Simulation summary

At the GGA-PBEsol level, Ba₄ZnCuH₁₂ (Cmmm, #65) (remark: doubtful: it relaxed to a cell whose proportions differ from the given one's by over 8%) shows an E_form of -0.4 eV atom⁻¹.

At the GGA-PBEsol level, In₅AlP₄Sb₂ (Cm, #8) shows an E_form of -0.1 eV atom⁻¹.

At the r²SCAN level, IrRuPt₈Ni₂Si₈ (Pm, #6) shows an E_form of -0.6 eV atom⁻¹.

According to optB88-vdW, Hg₃Zn₂Te₅ (Imm2, #44) (remark: doubtful: it includes the strain energy of another functional's geometry) has an E_form of -0.2 eV atom⁻¹.

According to DFT-LDA, Ba₂InGa₃O₈ (R3̄m, #166) (remark: doubtful: it includes the strain energy of another functional's geometry) has an E_form of -2.2 eV atom⁻¹.

According to HSE06+D3(BJ), an isolated sheet of InSb₂Te₄ (R3̄m, #166) (1L nanosheet) (remark: doubtful: it includes the strain energy of another functional's geometry) has an E_form of -0.1 eV atom⁻¹.

At the r2SCAN+D4 level, La₆P₅S (C2/m, #12) shows an E_form of -2.0 eV atom⁻¹.

According to r²SCAN, Ti₅PdSb₂ (I4/mcm, #140) has an E_form of -0.5 eV atom⁻¹.

At the MS1 level, an isolated sheet of ScSbSeTe₂ (C2/m, #12) (1L nanosheet) (remark: doubtful: it includes the strain energy of another functional's geometry) shows an E_form of -0.8 eV atom⁻¹.

According to GGA-PBEsol, NaLiB₁₂C₂ (Pm, #6) has an E_form of -0.2 eV atom⁻¹.

According to MACE-MPA-0 (machine-learned potential), CoAgAl (I4mm, #107) has an E_form of -0.1 eV atom⁻¹.

At the BEEF-vdW level, MnRu3In4Sn4 (P4) (remark: doubtful: it includes the strain energy of another functional's geometry) shows an E_form of 0.0 eV atom⁻¹.

According to r2SCAN+rVV10, HfCoSi₂ (Cmcm, #63) has an E_form of -0.6 eV atom⁻¹.

At the rev-vdW-DF2 level, HfCl₄ (P2/c, #13) shows an E_form of -2.0 eV atom⁻¹. In experiments on HfCl4 (P2/c), the formation enthalpy is -2.055 eV/atom.

At the DFT-LDA level, Sr₄CaBi₂O₂ (P4/mmm, #123) (remark: doubtful: it includes the strain energy of another functional's geometry) shows an E_form of -1.9 eV atom⁻¹.

At the optB88-vdW level, Pd₂Au₂Cu (C2/m, #12) (remark: doubtful: it includes the strain energy of another functional's geometry) shows an E_form of -0.1 eV atom⁻¹.

At the HSE level, LaHO2 (P21/m) shows an E_form of -2.7 eV atom⁻¹.

According to HSE, Fe5Ir6Ga (C2/m) (remark: not the ground state; doubtful: it includes the strain energy of another functional's geometry) has an E_form of -0.2 eV atom⁻¹.

At the GGA-PBEsol level, Ir₄P₅N₃ (P1, #1) shows an E_form of -0.3 eV atom⁻¹.

At the GGA-PBEsol level, LaIrIn4 (Pmma) shows an E_form of -0.4 eV atom⁻¹.

According to HSE, NaSrBi (P6̄2m, #189) has an E_form of -0.9 eV atom⁻¹.

At the optB88-vdW level, Y₆Bi₂SbO₆ (Fmmm, #69) (remark: doubtful: it includes the strain energy of another functional's geometry) shows an E_form of -3.0 eV atom⁻¹.

At the PET-MAD-S 1.6 (machine-learned potential) level, Ba2ZnBi2 (Ibam) shows an E_form of -1.0 eV atom⁻¹.

At the r²SCAN level, NaCdAs (Pnma, #62) shows an E_form of -0.5 eV atom⁻¹.

At the r²SCAN level, Hf₂ZrTiIr₈Zn₄ (Imm2, #44) shows an E_form of -0.7 eV atom⁻¹.

At the GGA-PBEsol level, Fe₂Pt₆Ni (Fmmm, #69) shows an E_form of -0.2 eV atom⁻¹.

According to OFR2, Hf5In2 (C2/m) (remark: doubtful: it includes the strain energy of another functional's geometry) has an E_form of -0.1 eV atom⁻¹.

According to DFT-LDA, Pb₃TiO₅ (P2₁, #4) (remark: doubtful: it includes the strain energy of another functional's geometry) has an E_form of -1.9 eV atom⁻¹.

At the revTPSS level, NbMoAs₄ (P2/m, #10) (remark: doubtful: it includes the strain energy of another functional's geometry) shows an E_form of -0.5 eV atom⁻¹.

According to PET-OMat-S (machine-learned potential), Pd₂NiTe₆ (P3̄1m, #162) has an E_form of -0.3 eV atom⁻¹.

At the vdW-DF-cx level, Zr4Se2Te3S3 (Cm) (remark: doubtful: it includes the strain energy of another functional's geometry) shows an E_form of -1.4 eV atom⁻¹.

According to HSE, La₅ZnPb₃ (P6₃/mcm, #193) has an E_form of -0.7 eV atom⁻¹.